First-principles data

crystal	space group	functional	states at the Fermi level [per eV per atom]
Ca3Cu2Al2	Pbcm, no. 57	r²SCAN	0.49